Calculated properties

1. orthorhombic Cr2Pd3Pt3 (#69): DFT (PBEsol) mean density of states in a window of roughly ±0.4 eV centred on EF 1.143 states/eV per atom, degree of spin polarisation around EF 56.43 %, GH 102.7 GPa, isotropic Young's modulus in the Voigt–Reuss–Hill (VRH) scheme 268.3 GPa, highest spin magnetic moment among all atomic sites 2.647 Bohr magnetons, mixing energy relative to CrPt3 and CrPd3 in the Pm-3m structure -17.34 meV per atom
2. tetragonal As5GeSc8 (#82), P atom occupying an As lattice site (site 1 of 2), 1 out of 10: r2SCAN meta-GGA mean density of states in a window of roughly ±0.4 eV centred on EF 0.853 states/eV per atom